Formula	Symmetry	Case	Method	Remark	Result	experiment
Na4InBr5	-	film, in (100) orientation,, ≈14-Å-thick layer, film plane {310} in the underlying cubic frame	HISS	-	calculated minimum direct band gap 3.167 eV	-
Zn6SSe2Te3	P3m1	neutral vacancy on the Zn sublattice (V_Zn) (site 1 of 6), supercell of 36 atoms	r2SCAN meta-GGA	-	average outward displacement of the defect's nearest neighbors -0.197 angstrom; maximum host-atom displacement Δr_max 0.226 angstrom	-
ordered In0.8Al0.2As0.6Sb0.4	Cm	(010)-oriented surface, slab thickness = 4.4 Å	HSE06 hybrid DFT	-	calculated band gap 2.01 eV	-
zirconium sulfocarbide MAX phase	P63/mmc	(11-20)-oriented surface, slab thickness = 8.5 Å	GGA-PBEsol	-	DOS near E_F (about ±0.2 eV) 0.471 states/eV per atom	-
4H-SiC	P63mc	Ag substituting for Si (site 1 of 2), 6.25% Ag	PBEsol+D3(BJ)	-	calculated HOMO-LUMO gap 0.000 eV	-
HgIn4P4S	R3m	(11-20) surface, 6.2 Å film	r2SCAN meta-GGA	-	calculated band gap 1.12 eV	-
ZrCu6Ga6	C2/m	neutral Cu antisite on the Ga site (Cu_Ga) (site 3 of 3), supercell of 26 atoms	SOGGA	-	DOS near E_F (about ±0.4 eV) 0.295 states/eV per atom	-
Ag2ZnSiO4	Pc	Ir substituting for Ag (site 2 of 2), 1 in 8	r2SCAN meta-GGA	-	calculated widest band gap in the vicinity of the Fermi level 0.608 eV; calculated HOMO-LUMO gap 0.608 eV	-
Mn2TiSe4	Cm	(010)-oriented surface, slab thickness = 7.0 Å	GGA-PBEsol	-	workfunction 4.86 eV	-
NbW3S6Se2	P-6m2	neutral W interstitial (W_i), 36-atom cell, μ_i = μ_i(pure element)	HSE06 hybrid DFT	doubtful: it includes the strain energy of another functional's geometry	defect formation enthalpy ΔH_f 1.95 eV	-
La2NSeF	C2/m	(110) surface, 15.1 Å film	GGA-PBEsol	-	γ_surf 0.88 J/m²	-
BaMnFeAs2	I-4m2	substitutional Cu on the Mn site (Cu_Mn), sublattice concentration 1/5	MACE-MPA-0 (machine-learned potential)	-	substitution energy 0.53 eV	-
Sc2Ni2In	-	film, in (100) orientation,, approximately 7 Å thick, indexed in the ordered unit cell, with Pd on the outermost Ni sites	r2SCAN meta-GGA	-	DOS near E_F (about ±0.2 eV) 0.621 states/eV per atom	-
V5Si	Cmmm	(100)-oriented surface, slab thickness = 8.1 Å	GGA-PBEsol	-	workfunction 4.89 eV	-
4H-zinc(II) sulfide	-	substitutional Ni on the Zn site (Ni_Zn) (site 2 of 2), sublattice concentration 1/16	HSE06 hybrid DFT	doubtful: the run may have ended in a false, metastable or unconverged electronic or spin state	calculated widest band gap in the vicinity of the Fermi level 1.602 eV; calculated HOMO-LUMO gap 0.000 eV	undoped ZnS (4H, P63mc): band gap = 3.85 eV
WMo8	I4/mmm	-	EAM (force field)	-	bulk elastic modulus 274 GPa	-
ordered ScCu2Ga1.5Al0.5	P-4m2	substitutional Ni on the Cu site (Ni_Cu) (site 1 of 3), sublattice concentration 1/16	r2SCAN meta-GGA	-	length of lattice vector a 3.888 angstrom; unit-cell edge length c 10.34 angstrom; mean distance between the dopant and its 4 nearest neighbours 2.353 angstrom; change in cell volume per atom -0.327 %	-
ordered TiNiGe0.5Si0.5	Pmc21	(010)-oriented surface, slab thickness = 7.0 Å	HSE06 hybrid DFT	-	workfunction 3.99 eV	-
V2Ni3	Cmcm	(001) surface, 8.2 Å film	r2SCAN meta-GGA	-	γ_surf 2.44 J/m²	-
Mg4AgCu	I422	(100)-oriented surface, slab thickness = 13.0 Å	r²SCAN+rVV10	-	DOS near E_F (about ±0.2 eV) 0.426 states/eV per atom	-
ilmenite NiTiO3	R-3	(11-20) surface, 5.0 Å film	r2SCAN meta-GGA	not the ground state	electron affinity (EA) 4.99 eV	-
PdIn	-	(001) film, about 10 Å thick, with Cd for the outermost In	GGA-PBEsol	-	mean NN distance 2.686 angstrom; geometric thickness (center to center of the outermost atoms) 8.646 angstrom; distance from a substituted site to the nearest host atom in the film 2.760 angstrom	-
VSnS4	C2/m	-	HSE06+D3(BJ)	doubtful: the cells may be in different spin or electronic states, so their differences needn't come from the stated change	calculated band gap 0.00 eV	-
Ba3LaO4	C2/m	(010) surface, 7.5 Å film	r2SCAN meta-GGA	-	DOS near E_F (about ±0.2 eV) 0.361 states/eV per atom	-